First-principles data

Within r²SCAN, an O atom (bonded to 4 Zn; to 5 Zn without the defect; 3.94 Å from the defect) at an O vacancy holding one H (charge -1; as H on metal; the missing O was bonded to 4 Zn; nearest metals Zn at 1.8 Å, Zn at 1.8 Å, Zn at 2.2 Å, Zn at 2.7 Å and Zn at 3.3 Å) in a-Ga-Zn-O (cation ratio Ga:Zn = 1:5) (remark: not checked against measurements; a learned potential made the glass; metals trap two of the electrons, and in HSE06 such forms are almost never as stable as charge +1; without the cell's charged background, about 0.2 eV higher per unit of positive charge; with the core hole its sign may differ) is found to have an initial-state O 1s binding-energy shift (relative to its element's mean in the defect-free film) of -0.51 eV and an initial-state O 1s binding-energy shift (relative to the same atom without the defect) of -0.10 eV. An O atom (bonded to 2 In, 1 Ga and 1 Zn; to 1 In, 1 Ga and 1 Zn without the defect; 2.69 Å from the defect) at an O vacancy holding two H (charge 0; as two H on metals; the missing O was bonded to 1 In, 1 Ga and 2 Zn; nearest metals Zn at 2.0 Å, Zn at 2.0 Å, Ga at 2.5 Å, In at 2.8 Å and Zn at 3.1 Å) in amorphous InGaZnO_x (In/Ga/Zn molar ratio 2/1/2) was studied in r²SCAN (remark: not checked against measurements; a learned potential made the glass; includes a lasting rearrangement of the glass; with the core hole its sign may differ), where its initial-state O 1s binding-energy shift (relative to its element's mean in the defect-free film) equals -0.32 eV and its initial-state O 1s binding-energy shift (relative to the same atom without the defect) equals -0.23 eV. Within r²SCAN, an O atom (bonded to 1 In, 1 Ga and 1 Zn; 2.99 Å from the defect) at an O vacancy (charge +2; the missing O was bonded to 1 In, 1 Ga and 2 Zn; nearest metals Zn at 1.9 Å, In at 2.4 Å, Zn at 2.8 Å, Ga at 2.8 Å and Ga at 3.6 Å) in amorphous InGaZnO_x (In/Ga/Zn molar ratio 2/1/1) (remark: not checked against measurements; a learned potential made the glass; includes a lasting rearrangement of the glass; without the cell's charged background, about 0.2 eV higher per unit of positive charge; with the core hole its sign may differ) is found to have an initial-state O 1s binding-energy shift (relative to its element's mean in the defect-free film) of 0.07 eV and an initial-state O 1s binding-energy shift (relative to the same atom without the defect) of 0.14 eV. Within r²SCAN, an O atom (bonded to 2 In and 2 Zn; 2.65 Å from the defect) at an O vacancy holding two H (charge 0; as two H on metals; the missing O was bonded to 4 Zn; nearest metals Zn at 1.9 Å, Zn at 2.0 Å, Zn at 2.1 Å, Zn at 2.1 Å and Zn at 3.7 Å) in amorphous In-Ga-Zn oxide (In:Ga:Zn = 1:1:4) (remark: not checked against measurements; a learned potential made the glass; includes a lasting rearrangement of the glass; with the core hole its sign may differ) is found to have an initial-state O 1s binding-energy shift (relative to its element's mean in the defect-free film) of -0.30 eV and an initial-state O 1s binding-energy shift (relative to the same atom without the defect) of -0.44 eV. Within r²SCAN, an O atom (bonded to 3 In; 3.60 Å from the defect) at interstitial H (charge -1; as a hydroxyl; nearest metals Zn at 2.4 Å, In at 2.5 Å, Zn at 2.5 Å, Zn at 2.9 Å and Ga at 3.1 Å) in amorphous InGaZnO4 with a low mass density of 4.75 g cm⁻³ (remark: not checked against measurements; a learned potential made the glass; metals trap two of the electrons, and in HSE06 such forms are almost never as stable as charge +1; without the cell's charged background, about 0.2 eV higher per unit of positive charge; with the core hole its sign may differ) is found to have an initial-state O 1s binding-energy shift (relative to its element's mean in the defect-free film) of -0.02 eV and an initial-state O 1s binding-energy shift (relative to the same atom without the defect) of 0.05 eV. Within r²SCAN, an O atom (bonded to 1 In, 1 Ga and 2 Zn; 2.74 Å from the defect) at an O vacancy holding one H (charge +1; as H on metal; the missing O was bonded to 2 Ga and 1 Zn; nearest metals Ga at 1.7 Å, Ga at 1.9 Å, Zn at 2.0 Å, In at 3.2 Å and Zn at 3.4 Å) in amorphous In-Ga-Zn oxide (In:Ga:Zn = 1:1:2) (remark: not checked against measurements; a learned potential made the glass; without the cell's charged background, about 0.2 eV higher per unit of positive charge; with the core hole its sign may differ) is found to have an initial-state O 1s binding-energy shift (relative to its element's mean in the defect-free film) of 0.36 eV and an initial-state O 1s binding-energy shift (relative to the same atom without the defect) of 0.10 eV. Within r²SCAN, an O atom (bonded to 3 In and 1 Ga; to 4 In without the defect; 2.84 Å from the defect) at interstitial H (charge -1; as H on metal; nearest metals Zn at 1.6 Å, Ga at 1.9 Å, Zn at 2.3 Å, Ga at 2.8 Å and Ga at 3.0 Å) in amorphous In-Ga-Zn oxide (In:Ga:Zn = 2:3:1) (remark: not checked against measurements; a learned potential made the glass; usually not the lowest form at this charge; without the cell's charged background, about 0.2 eV higher per unit of positive charge; with the core hole its sign may differ) is found to have an initial-state O 1s binding-energy shift (relative to its element's mean in the defect-free film) of -0.01 eV and an initial-state O 1s binding-energy shift (relative to the same atom without the defect) of 0.51 eV. An O atom (bonded to 2 In and 2 Zn; 2.46 Å from the defect) (the lower in shift of 2 such) at interstitial H (charge -1; as H on metal; nearest metals In at 1.8 Å, Zn at 1.8 Å, In at 2.8 Å, Zn at 2.8 Å and Zn at 3.0 Å) in amorphous InGaZnO_x (In/Ga/Zn molar ratio 3/1/2) was studied in r²SCAN (remark: not checked against measurements; a learned potential made the glass; usually not the lowest form at this charge; includes a lasting rearrangement of the glass; without the cell's charged background, about 0.2 eV higher per unit of positive charge; with the core hole its sign may differ), where its initial-state O 1s binding-energy shift (relative to its element's mean in the defect-free film) equals -0.32 eV and its initial-state O 1s binding-energy shift (relative to the same atom without the defect) equals -0.27 eV. An O atom (bonded to 1 In and 2 Ga; 2.58 Å from the defect) at interstitial H (charge -1; as H on metal; nearest metals In at 1.9 Å, In at 2.0 Å, Ga at 2.6 Å, Ga at 3.1 Å and In at 3.1 Å) in amorphous InGaZnO_x (In/Ga/Zn molar ratio 2/2/1) was studied in r²SCAN (remark: not checked against measurements; a learned potential made the glass; usually not the lowest form at this charge; without the cell's charged background, about 0.2 eV higher per unit of positive charge; with the core hole its sign may differ), where its initial-state O 1s binding-energy shift (relative to its element's mean in the defect-free film) equals 0.06 eV and its initial-state O 1s binding-energy shift (relative to the same atom without the defect) equals -0.28 eV. Within r²SCAN, an O atom (bonded to 2 Ga and 1 Zn; 2.86 Å from the defect) at an O vacancy (charge +2; the missing O was bonded to 1 Ga and 3 Zn; nearest metals Ga at 2.1 Å, Zn at 2.2 Å, Zn at 2.4 Å, Zn at 3.1 Å and Zn at 3.1 Å) in a-Ga-Zn-O (cation ratio Ga:Zn = 1:2) (remark: not checked against measurements; a learned potential made the glass; without the cell's charged background, about 0.2 eV higher per unit of positive charge; with the core hole its sign may differ) is found to have an initial-state O 1s binding-energy shift (relative to its element's mean in the defect-free film) of 0.49 eV and an initial-state O 1s binding-energy shift (relative to the same atom without the defect) of 0.40 eV. Within r²SCAN, an O atom (bonded to 2 In and 2 Zn; 2.80 Å from the defect) at an O vacancy (charge 0; the missing O was bonded to 1 In and 3 Zn; nearest metals Zn at 1.4 Å, Zn at 1.8 Å, Zn at 1.9 Å, In at 2.3 Å and Zn at 3.0 Å) in a-In-Zn-O (cation ratio In:Zn = 1:1) (remark: not checked against measurements; a learned potential made the glass; with the core hole its sign may differ) is found to have an initial-state O 1s binding-energy shift (relative to its element's mean in the defect-free film) of 0.10 eV and an initial-state O 1s binding-energy shift (relative to the same atom without the defect) of 0.20 eV. An O atom (bonded to 1 In, 1 Ga and 1 Zn; 2.38 Å from the defect) at an O vacancy holding one H (charge -1; as H on metal; the missing O was bonded to 1 In, 1 Ga and 2 Zn; nearest metals Zn at 1.4 Å, Ga at 1.6 Å, Zn at 2.3 Å, In at 2.4 Å and Ga at 3.4 Å) in amorphous In-Ga-Zn oxide (In:Ga:Zn = 1:3:2) was studied in r²SCAN (remark: not checked against measurements; a learned potential made the glass; it may ionize in a larger cell; metals trap two of the electrons, and in HSE06 such forms are almost never as stable as charge +1; without the cell's charged background, about 0.2 eV higher per unit of positive charge; with the core hole its sign may differ), where its initial-state O 1s binding-energy shift (relative to its element's mean in the defect-free film) equals -0.41 eV and its initial-state O 1s binding-energy shift (relative to the same atom without the defect) equals -0.42 eV. An O atom (bonded to 2 In and 1 Ga; 2.74 Å from the defect) at an O vacancy (charge 0; the missing O was bonded to 1 In and 2 Ga; nearest metals Ga at 1.5 Å, In at 1.7 Å, Ga at 2.9 Å, In at 3.0 Å and Zn at 3.2 Å) in amorphous In-Ga-Zn oxide (In:Ga:Zn = 4:2:3) was studied in r²SCAN (remark: not checked against measurements; a learned potential made the glass; with the core hole its sign may differ), where its initial-state O 1s binding-energy shift (relative to its element's mean in the defect-free film) equals -0.55 eV and its initial-state O 1s binding-energy shift (relative to the same atom without the defect) equals 0.08 eV. An O atom (bonded to 3 Ga; 2.88 Å from the defect) at an O vacancy holding two H (charge +2; as one H on metal and a hydroxyl; the missing O was bonded to 1 In and 2 Ga; nearest metals Ga at 1.6 Å, Ga at 2.0 Å, In at 2.6 Å, Ga at 3.2 Å and Ga at 3.3 Å) in amorphous In-Ga-Zn oxide (In:Ga:Zn = 1:4:1) was studied in r²SCAN (remark: not checked against measurements; a learned potential made the glass; without the cell's charged background, about 0.2 eV higher per unit of positive charge; with the core hole its sign may differ), where its initial-state O 1s binding-energy shift (relative to its element's mean in the defect-free film) equals -0.48 eV and its initial-state O 1s binding-energy shift (relative to the same atom without the defect) equals 0.28 eV. Within r²SCAN, an O atom (bonded to 3 In; 3.55 Å from the defect) at an O vacancy holding one H (charge -1; as H on metal; the missing O was bonded to 3 In; nearest metals In at 2.1 Å, In at 2.2 Å, In at 2.4 Å, Ga at 2.9 Å and In at 3.5 Å) in amorphous InGaZnO_x (In/Ga/Zn molar ratio 10/1/1) (remark: not checked against measurements; a learned potential made the glass; it may ionize in a larger cell; metals trap two of the electrons, and in HSE06 such forms are almost never as stable as charge +1; includes a lasting rearrangement of the glass; without the cell's charged background, about 0.2 eV higher per unit of positive charge; with the core hole its sign may differ) is found to have an initial-state O 1s binding-energy shift (relative to its element's mean in the defect-free film) of -0.05 eV and an initial-state O 1s binding-energy shift (relative to the same atom without the defect) of 0.21 eV. Within r²SCAN, an O atom (bonded to 3 In; 3.05 Å from the defect) at an O vacancy (charge 0; the missing O was bonded to 3 In; nearest metals In at 1.7 Å, In at 2.0 Å, In at 2.6 Å, In at 3.8 Å and In at 3.8 Å) in amorphous-phase In2O3 (remark: not checked against measurements; a learned potential made the glass; it may ionize in a larger cell; with the core hole its sign may differ) is found to have an initial-state O 1s binding-energy shift (relative to its element's mean in the defect-free film) of -0.37 eV and an initial-state O 1s binding-energy shift (relative to the same atom without the defect) of 0.03 eV. An O atom (bonded to 4 In; 3.82 Å from the defect) at an O vacancy holding one H (charge -1; as H on metal; the missing O was bonded to 1 Ga and 2 Zn; nearest metals Zn at 2.0 Å, Zn at 2.0 Å, Ga at 2.1 Å, In at 2.6 Å and Ga at 3.3 Å) in amorphous InGaZnO_x (In/Ga/Zn molar ratio 5/1/3) was studied in r²SCAN (remark: not checked against measurements; a learned potential made the glass; metals trap two of the electrons, and in HSE06 such forms are almost never as stable as charge +1; without the cell's charged background, about 0.2 eV higher per unit of positive charge; with the core hole its sign may differ), where its initial-state O 1s binding-energy shift (relative to its element's mean in the defect-free film) equals 0.08 eV and its initial-state O 1s binding-energy shift (relative to the same atom without the defect) equals -0.13 eV. Within r²SCAN, an O atom (bonded to 2 In and 1 Ga; 2.26 Å from the defect) at interstitial H (charge -1; as a hydroxyl; nearest metals Ga at 2.4 Å, In at 2.6 Å, Ga at 2.9 Å, Ga at 3.0 Å and Ga at 3.1 Å) in a-In-Ga-O (cation ratio In:Ga = 1:1) (remark: not checked against measurements; a learned potential made the glass; metals trap two of the electrons, and in HSE06 such forms are almost never as stable as charge +1; includes a lasting rearrangement of the glass; without the cell's charged background, about 0.2 eV higher per unit of positive charge; with the core hole its sign may differ) is found to have an initial-state O 1s binding-energy shift (relative to its element's mean in the defect-free film) of 0.26 eV and an initial-state O 1s binding-energy shift (relative to the same atom without the defect) of 0.26 eV. An O atom (bonded to 2 In and 1 Ga; 3.81 Å from the defect) at interstitial H (charge -1; as a hydroxyl; nearest metals Ga at 2.4 Å, In at 2.6 Å, In at 2.6 Å, Ga at 2.8 Å and In at 2.9 Å) in amorphous In-Ga oxide (In:Ga = 2:1) was studied in r²SCAN (remark: not checked against measurements; a learned potential made the glass; metals trap two of the electrons, and in HSE06 such forms are almost never as stable as charge +1; without the cell's charged background, about 0.2 eV higher per unit of positive charge; with the core hole its sign may differ), where its initial-state O 1s binding-energy shift (relative to its element's mean in the defect-free film) equals -0.06 eV and its initial-state O 1s binding-energy shift (relative to the same atom without the defect) equals 0.04 eV. Within r²SCAN, an O atom (bonded to 1 In and 2 Ga; 3.15 Å from the defect) at an O vacancy (charge 0; the missing O was bonded to 4 In; nearest metals In at 1.8 Å, In at 2.2 Å, In at 2.3 Å, In at 2.4 Å and Ga at 3.6 Å) in a-In-Ga-O (cation ratio In:Ga = 3:1) (remark: not checked against measurements; a learned potential made the glass; with the core hole its sign may differ) is found to have an initial-state O 1s binding-energy shift (relative to its element's mean in the defect-free film) of 0.43 eV and an initial-state O 1s binding-energy shift (relative to the same atom without the defect) of 0.36 eV. Within r²SCAN, an O atom (bonded to 2 In, 1 Ga and 1 Zn; 2.48 Å from the defect) at interstitial H (charge +1; as a hydroxyl; nearest metals Zn at 2.2 Å, Zn at 2.5 Å, In at 2.6 Å, In at 2.7 Å and Ga at 2.9 Å) in amorphous InGaZnO_x (In/Ga/Zn molar ratio 5/1/6) (remark: not checked against measurements; a learned potential made the glass; without the cell's charged background, about 0.2 eV higher per unit of positive charge; with the core hole its sign may differ) is found to have an initial-state O 1s binding-energy shift (relative to its element's mean in the defect-free film) of 0.39 eV and an initial-state O 1s binding-energy shift (relative to the same atom without the defect) of 0.14 eV. An O atom (bonded to 3 In and 1 Zn; 2.78 Å from the defect) at interstitial H (charge -1; as H on metal; nearest metals In at 1.9 Å, In at 2.0 Å, In at 2.7 Å, Zn at 2.9 Å and In at 3.2 Å) in amorphous InGaZnO_x (In/Ga/Zn molar ratio 3/1/1) was studied in r²SCAN (remark: not checked against measurements; a learned potential made the glass; usually not the lowest form at this charge; includes a lasting rearrangement of the glass; without the cell's charged background, about 0.2 eV higher per unit of positive charge; with the core hole its sign may differ), where its initial-state O 1s binding-energy shift (relative to its element's mean in the defect-free film) equals -0.17 eV and its initial-state O 1s binding-energy shift (relative to the same atom without the defect) equals -0.11 eV. An O atom (bonded to 1 In and 3 Zn; 3.73 Å from the defect) at interstitial H (charge +1; as a hydroxyl; nearest metals Zn at 2.3 Å, Zn at 2.4 Å, Zn at 2.4 Å, Zn at 2.5 Å and Zn at 2.9 Å) in a-In-Zn-O (cation ratio In:Zn = 1:5) was studied in r²SCAN (remark: not checked against measurements; a learned potential made the glass; includes a lasting rearrangement of the glass; without the cell's charged background, about 0.2 eV higher per unit of positive charge; with the core hole its sign may differ), where its initial-state O 1s binding-energy shift (relative to its element's mean in the defect-free film) equals -0.37 eV and its initial-state O 1s binding-energy shift (relative to the same atom without the defect) equals -0.26 eV. An O atom (bonded to 1 In and 3 Zn; 3.10 Å from the defect) at an O vacancy (charge +2; the missing O was bonded to 2 In and 2 Zn; nearest metals Zn at 1.8 Å, Zn at 2.4 Å, In at 2.6 Å, Zn at 2.6 Å and In at 2.7 Å) in a-In-Zn-O (cation ratio In:Zn = 1:3) was studied in r²SCAN (remark: not checked against measurements; a learned potential made the glass; without the cell's charged background, about 0.2 eV higher per unit of positive charge; with the core hole its sign may differ), where its initial-state O 1s binding-energy shift (relative to its element's mean in the defect-free film) equals 0.68 eV and its initial-state O 1s binding-energy shift (relative to the same atom without the defect) equals 0.09 eV. An O atom (bonded to 3 Ga; 3.16 Å from the defect) at an O vacancy (charge +2; the missing O was bonded to 3 Ga and 1 Zn; nearest metals Ga at 2.1 Å, Ga at 2.3 Å, Ga at 2.8 Å, Zn at 2.9 Å and Ga at 3.1 Å) in a-Ga-Zn-O (cation ratio Ga:Zn = 5:1) was studied in r²SCAN (remark: not checked against measurements; a learned potential made the glass; includes a lasting rearrangement of the glass; without the cell's charged background, about 0.2 eV higher per unit of positive charge; with the core hole its sign may differ), where its initial-state O 1s binding-energy shift (relative to its element's mean in the defect-free film) equals 0.71 eV and its initial-state O 1s binding-energy shift (relative to the same atom without the defect) equals 0.17 eV.